compound  space group  method  density [g/cm³]  energy above competing phases [meV/atom]  cohesive energy [eV/atom]  states at Fermi level [per eV per atom]
GdFe2Ge2  I4/mmm, no. 139  r²SCAN+rVV10  8.24  -23  4.92  0.33